Formula; Symmetry; Case; Method; Result
TiSn₂S₆; -; isolated sheet; PW91; electron affinity (EA) 5.81 eV
L12-ordered NiPt₃; -; -; PBEsol; magnetic moment per atom 0.00 Bohr magnetons per atom
Ca₂ZrHfO₆; Fm3̄m, no. 225; -; HSE06@PBE; calculated band gap Eg 5.39 eV
Mn₂CoPd; P4/mmm, no. 123; -2% [001] uniaxial strain; PBEsol; mean atomic volume 12.8 Å^3/atom